First-principles data

Task: estimate the LAK result for WC-type ZrSe.
Answer: volume 20.9 Å³/atom

Q: What does DFT-LDA give for SrCuAgGeSSe3 [P1]?
A: The calculated smallest direct gap is 0.709 eV.

Q: What does r²SCAN+D3(BJ) give for ordered PtSSe0.5Te0.5 [Pm] (shear strain of +2.25% between the [010] and [100] directions)?
A: The density of states within about 0.2 eV of the Fermi level is 0.178 states/eV per atom, the energy relative to the unstrained cell is 1.191 meV/atom and the shear stress is 0.812 GPa.

Task: estimate the HSE06 hybrid DFT result for A15 Cr3Pt [Pm-3n].
Answer: density of states within about 0.2 eV of the Fermi level 1.005 states/eV per atom

Q: What does DSH give for magnesium metasilicate post-perovskite?
A: The calculated band gap is 8.66 eV.
In the lab, MgSiO3 (enstatite, Pbca) shows a band gap of 8.8 eV (300 K, normal-incidence specular reflectance).

Task: estimate the DFT (PBEsol) result for Sr2NbO4 [I4/mmm] (at 10 GPa).
Answer: calculated band gap 0.00 eV

Task: estimate the r2SCAN meta-GGA result for BaCaPd [P2_1/m] (lattice parameters set to BaCaNi values) (remark: without LO-TO splitting).
Answer: highest zone-center phonon 181 cm-1

Task: estimate the MACE-MPA-0+D3(BJ) (machine-learned potential) result for Ba4Hf3O10 [I4/mmm] (remark: without LO-TO splitting).
Answer: highest zone-center phonon 721 cm-1